Calculated properties

PBEsol gives MnSe₂(0 0 1) surface (No. 205) (11.6 Å thick layer) (remark: not the ground state) a mean distance to the nearest neighbour of 2.372 Å, a distance between the film's outermost nuclei of 10.59 Å and a shortest distance between two atoms of 2.354 Å.
PBE gives TeSe₅ (No. 5) (+1.5% biaxial strain in the (010) plane, indexed on the ordered cell) a computed widest gap near the Fermi level of 0.206 eV and a computed gap between filled and empty levels of 0.206 eV.
LDA gives the point defect P(Te) (site 3 of 5) in As₂Sb₂SeTe₅ (No. 8) (substitution level 1/15) (remark: doubtful) a net spin moment of the cell of 0.000 μB and a largest spin moment on one atom of 0.000 μB.
LDA gives the point defect Cu(Zn) in ordered Mg₀.₅Zn₀.₅O (No. 123) ((001)-oriented, in-plane biaxial strain of -1.5%, 1 of 8 sites doped) a net spin moment of the cell of 1 μB and a largest spin moment on one atom of 0.544 μB.